Within r2SCAN+rVV10, Co2Ni (P-3m1) is found to have a volume per atom of 10.5 Å3/atom. Hf4Nb2Fe7 (R-3m) was studied in r2SCAN meta-GGA, where its volume per atom equals 15.3 Å3/atom. Mn₂BN (P6₃/mmc, hexagonal) was studied in r2SCAN meta-GGA, where its E_f equals -0.07 eV/atom. Sc₃AsSe₆ (P1̄, triclinic) was studied in r2SCAN+rVV10, where its total magnetic moment per atom equals 0.00 μ_B/atom. Within r2SCAN+U, the (10-10) surface of Fe3In2GaO9 (P63/mcm) is found to have a γ_surf of 1.29 J m-2. Within derived from diffusion Monte Carlo on cohesion (with LDA's fixed nodes) and from the RPA on formation and cohesion (on r2SCAN's orbitals), Si2B11P (Cmc21) is found to have a RPA underestimation of the cohesive energy of 0.38 eV/atom. Within r2SCAN meta-GGA, Sc₂PdGe (P2₁/m, monoclinic) is found to have an E_f of -0.92 eV/atom. SrSc2IrO6 (P63/m) was studied in r2SCAN meta-GGA (remark: the magnetic order is undecided), where its total magnetic moment per atom equals 0.00 μ_B/atom.